Calculated properties

Within RPBE//r2SCAN+rVV10, the etch step (*O)3SiF + HCl(g) + NH3(g) → (*O)2SiClF + *OH + NH3(g) (HCl breaking the Si-O back bond, with NH3 as the proton's relay) on hydroxylated (101) face of α-cristobalite (SiO$_{2}$) bearing 4.9 Q³ silanols per nm² (1.63 nm² surface cell) (remark: r2SCAN+rVV10 missed its lab check on barriers; a higher saddle may lie on the way; the saddle covers only a later part of the step) is found to have an E$_{TS}$ (relative to separated reactants) of 1.12 eV.
A surface O atom (bonded to 2 La, and to C of the adsorbate; 1.6 Å above the adsorbate-free surface's top heavy atom) beside reacted hexafluorobutadiene (split into 3 × F (on La) and C4F3 (on La and O)) on pristine hexagonal La$_{2}$O$_{3}$(0001) (adsorbed at an areal density of 0.83/nm²) was studied in r2SCAN on r2SCAN+rVV10 geometries (remark: other products may be lower), where its O Bader charge (ground state) equals -1.23 e.
Within rev-vdW-DF2, the band of the Si-Si stretch of SiH3 bonded to Si (mixed with the Si-Si stretch of SiH2 bonded to two Si; motion of the slab's own bonds; one mode per cell) at the reacting site before the step Si2H5* → SiH* + SiH4(g) (at two bonded surface atoms (Si-Si2H5 and Si-H)) on H-terminated Si(110) (apart from the reaction site) (cell area 1.3 nm²) (remark: not checked against measurements; less sure, as it couples to atoms that were held) is found to have an IR intensity per cell with the field normal to the surface of 0.2 km/mol.
Interstitial F adjacent to Hf replacing In in monoclinic InGaZnO$_{4}$ (space group P2/m) (with an ordered cation distribution, In sublattice site surrounded by 6 O at 2.19 Å on average, net spin moment 1 μB when the charge is +1 and 0 μB when it is 0, in a metastable geometry when it is +1) was studied in HSE06 + one-dimensional multiphonon theory (remark: other routes probably dominate; such values missed their lab check badly, and real capture can be far faster), where its σ$_{n}$(T = 300 K) for direct multiphonon capture of an electron at a defect of charge +1 equals 3.3e-17 cm², its σ$_{n}$(T = 150 K) for direct multiphonon capture of an electron at a defect of charge +1 equals 1.8e-17 cm², its σ$_{n}$(T = 450 K) for direct multiphonon capture of an electron at a defect of charge +1 equals 4.2e-17 cm², its direct multiphonon electron capture coefficient at room temperature for the defect in charge state +1 equals 7.7e-10 cm³/s and its activation energy of the electron capture cross-section near 300 K, charge state +1 equals 0.02 eV.